Calculated properties

Task: estimate the rev-vdW-DF2//r²SCAN+rVV10 result for the reaction C2H5S* → C2H5* + S* at a full inhibitor layer of diethyl sulfide (bound by Et2S → C2H5S* + C2H5*; 2.6 per nm²) on bare molybdenum(110) (1.54 nm² supercell) (remark: r2SCAN+rVV10 missed its lab check on layers' densities and losses; other bonds change too; the products may lie far above their lowest places; the reference surface relaxed to a lower form).
Answer: ΔE_rxn to the adsorbed products -0.44 eV

Task: estimate the RPBE//rev-vdW-DF2 result for dissociation of adsorbed cyclo[C(CHCH)CCHCHCHCH] into cyclo[C(CCH)CCHCHCHCH]* and H* on Ru(10-15) (remark: not checked against measurements).
Answer: reaction energy relative to isolated adsorbed species, without coadsorbate interactions -0.41 eV

Q: What does ωB97M-V//r²SCAN+rVV10 give for the reaction C6H15OSi* + H* → C6H16OSi at a full inhibitor layer of (tert-butyl)(dimethylamino)dimethylsilane (bound by SiMe2(tBu)(NMe2) + H* → SiC6H15* + C2H7N; 2.1 per nm²) on a-SiO2 with a surface OH coverage of 4.1 per nm² (1.45 nm² supercell) (remark: r2SCAN+rVV10 missed its lab check on layers' densities and losses; one patch of a glass that a learned potential made; the slab has a lower form)?
A: The overall reaction energy to the desorbed, non-interacting products is 2.55 eV.

Task: estimate the optB88-vdW//rev-vdW-DF2 result for the reaction Rh(EtCp)(cod)* → Rh(cyclo[CCH2CH2CHCHCH2CH2CH])(EtCp)* + H* on Rh(211) (cod: 1,5-cyclooctadiene) (remark: this method puts whole depositions too far uphill).
Answer: reaction energy relative to isolated adsorbed species, without coadsorbate interactions -0.41 eV

Q: What does r²SCAN+rVV10//rev-vdW-DF2 give for CH2CHCHCH2O* → CH2CHCHCHO* + H* on Ir(211) (remark: not checked against measurements)?
A: The reaction energy relative to isolated adsorbed species, without coadsorbate interactions is -0.84 eV.

Task: estimate the r²SCAN+rVV10//rev-vdW-DF2 result for the reaction C2* → 2 C* on Si-terminated tetragonal MoSi2(112) (remark: not checked against measurements; the surface itself rearranges).
Answer: reaction energy relative to isolated adsorbed species, without coadsorbate interactions 0.55 eV